DFT results

| formula | symmetry | system | functional | result |
|---|---|---|---|---|
| Na3F2 | R-3m | (01-15) surface | r2SCAN | specific surface energy 0.25 J m⁻² |
| AlZn₂CuTe₄ | #82 | - | r2SCAN | density 5.43 g/cm³; energy above the convex hull of competing phases 1 meV per atom; cohesive energy of the solid 2.93 eV atom⁻¹ |